First-principles data

2H-MoTe2 (P63/mmc), electrons by r²SCAN + spin-orbit coupling (remark: The undoped crystal's own electrons and holes change the coefficient by 10 μV/K or more up to 10¹⁹ per cm³ at 900 K, and the second set's often at heavier doping and lower temperature too. Those values hang on the gap, and on giving electrons and holes the same relaxation time. r2SCAN usually makes a gap too narrow. HSE06 gives these bands a gap of 1.15 eV) => maximum power factor per unit relaxation time (PF/τ) for Seebeck magnitudes ≥ 100 μV/K at 300 K 25 ×10¹⁰ W/(m K² s)
bismuth pyrotitanate (C2/m), aluminum replacing titanium (AlTi), Δμ at the growth limit of lowest defect ΔH_f by r²SCAN with HSE06 band edges (remark: further charges may be stable) => defect formation energy E^f for a mid-gap Fermi level 0.06 eV
AcHgIO6 (P312) by r2SCAN meta-GGA => electric field gradient V_zz at Hg 18.7 ×10²¹ V/m², mercury electric field gradient (EFG) asymmetry parameter 0.00, magnitude of the Hg quadrupole coupling constant 175 MHz, highest Hg NQR frequency 87.5 MHz
antimony tritelluride (P-3m1), mobile holes (h⁺) by r²SCAN + spin-orbit coupling (remark: The undoped crystal's own electrons and holes change the coefficient by 10 μV/K or more up to 10¹⁸ per cm³ at 300 K, up to 10¹⁹ at 600 K and up to 10²⁰ at 900 K, and the second set's often at heavier doping and lower temperature too. Those values hang on the gap, and on giving electrons and holes the same relaxation time. r2SCAN usually makes a gap too narrow. HSE06 gives these bands a gap of 0.16 eV) => maximum power factor per unit relaxation time (PF/τ) for Seebeck magnitudes ≥ 100 μV/K at 600 K 45 ×10¹⁰ W/(m K² s)